Calculated properties

crystal	functional	share of the lattice thermal conductivity that is tunnelling between modes at 300 K by the Boltzmann equation in r2SCAN+U [%]	mean width of the phonons, as a share of their frequency, at 300 K by the Boltzmann equation in r2SCAN+U [%]
manganese aluminate spinel	Boltzmann equation in r²SCAN+U	4.00	1.10